| formula | theory | remark | result | measured |
|---|---|---|---|---|
| ML WSe2 contacted by VS2 | r2SCAN+rVV10 with HSE06 band edges | this method failed a lab check: a barrier's change between two contacts, against spectra | electron barrier 1.746 eV; hole barrier 0.003 eV | - |
| KBr (110) (rock salt type) with a Ti (0001) overlayer | r2SCAN+rVV10 | - | spacing 2.16 Å | - |
| MoP (10-10)/SnO2 (100) | r2SCAN+rVV10 | - | shortest distance across 1.59 Å; interface dipole -1.00 eV | - |
| Si/a-Sc0.8Si0.2O1.6 interface | r2SCAN with hybrid band edges | a learned potential made the glass; this method failed its lab check | electron barrier 2.011 eV; hole barrier 3.358 eV | - |
| CaIr on amorphous SiO2 | r²SCAN | a learned potential made the glass | effective work function 3.039 eV; work function of the parted electrode 2.635 eV | - |
| Ge/Si on Si(110) | HSE06 + SOC | - | electron barrier from the first layer into the second -0.144 eV; hole barrier from the first layer into the second 1.094 eV; calculated first layer's gap 0.173 eV; calculated second layer's gap 1.123 eV | the interface of Ge with Si: valence band offset 0.78 eV (Ge's edge is the higher, unstrained, derived from SiGe alloys assuming core levels as reference, spatially resolved EELS); the interface of Si with Ge: conduction band offset 0.222 eV (in size, 298 K, n-Ge on p-Si heterojunction, capacitance-voltage) |
| WC in contact with α-Ga2O3 (0001) | r²SCAN | - | interface energy 1.13 J/m² | - |
| CoB (210)/zinc-blende BN (100) | r2SCAN+rVV10 | - | shortest distance across 1.52 Å; interface dipole 0.99 eV | - |
| crystalline Pd3Ni in contact with a-Al2O3, with 4.5 O/nm² at the interface | r²SCAN | a learned potential made the glass; this method failed its lab check | effective work function 6.100 eV | - |
| Zn3Ti in contact with a-HfO2 | r²SCAN | a learned potential made the glass; this method failed a lab check: effective work function on HfO₂ | effective work function 3.722 eV | - |
| YVO4 (100) (zircon type) with a Pb (001) overlayer | r2SCAN+rVV10 | this method failed a lab check: a work of adhesion's change between two substrates | work of separation 0.42 J/m²; work of adhesion (at most twice the metal's surface energy) 0.42 J/m²; contact angle 96 degrees | - |
| PtSi (011)/Ba3SnO (100) | r2SCAN+rVV10 | - | work of separation 1.88 J/m²; shortest distance across 3.13 Å; contact potential 2.43 eV | - |
| Fm-3m Ir2P(110) on Pnma GdScO3(100) | r2SCAN+rVV10 | this method failed a lab check: work of separation | work of separation 1.70 J/m² | - |
| HfN (100)/GeAsSe (001) | r2SCAN+rVV10 | this method failed a lab check: work of separation | work of separation 1.16 J/m² | - |
| Be (10-11)/tetragonal PbTiO3 (100) | r2SCAN+rVV10 | - | shortest distance across 1.56 Å; interface dipole 1.55 eV | - |
| SnTe (110)/CdTe (110) interface | HSE | this method missed its lab check | valence offset (film less substrate) 0.83 eV; conduction offset (film less substrate) -0.23 eV | - |
| InAlSb (In content 87.5%)/InSb heterostructure, (110) orientation, at the in-plane lattice constant of InSb | HSE06 + SOC | - | electron barrier from the first layer into the second -0.101 eV; hole barrier from the first layer into the second -0.038 eV; calculated first layer's gap 0.216 eV; calculated second layer's gap 0.077 eV | - |
| crystalline Ru3Rh in contact with a-ZrO2, with 2 O/nm² at the interface | r²SCAN | a learned potential made the glass; this method failed its lab check | effective work function 4.899 eV | - |
| crystalline Hf3WN4 in contact with a-HfO2 | r²SCAN | a learned potential made the glass | work function of the parted electrode 4.380 eV; unrelaxed work of separation 1.335 J/m² | - |
| Rh2Si in contact with CdTe (001) | r2SCAN with HSE06 band edges | this method failed a lab check: a barrier's change between two contacts on one III–V crystal; this method failed a lab check: a barrier's change between two nitrides or other such compounds on Si or Ge | electron barrier 0.75 eV; hole barrier 0.49 eV | - |
| Sc5Si3 in contact with 4H-SiC (0001) | r2SCAN with HSE06 band edges | this method failed its lab check | electron barrier 1.28 eV; hole barrier 1.85 eV | - |
| Ti3Ge (100) contact on NaH (100) | r2SCAN+rVV10 with HSE06 band edges | this method failed a lab check: a barrier's change between two metals on one substrate | electron barrier 1.43 eV; hole barrier 3.47 eV | - |
| WSSe/PtSe2 heterobilayer | r2SCAN+rVV10 with HSE06 band edges | this method failed a lab check: barrier for holes | hole barrier from the lower sheet into the upper -0.563 eV | - |
| Pt (100) contact on SnO (001) | r2SCAN+rVV10 with HSE06 band edges | this method failed a lab check: a barrier's change between two metals on one substrate | electron barrier 0.19 eV; hole barrier 0.05 eV | - |